| formula | case | theory | electron affinity [eV] |
|---|---|---|---|
| ordered W0.5Mo0.5Se2 | two-dimensional (2D) nanosheet, -1% equibiaxial in-plane strain | GGA-PBE | 3.68 |
| MoSe2 (molybdenum diselenide) | two-dimensional (2D) nanosheet, -1% equibiaxial in-plane strain | GGA-PBEsol | 3.77 |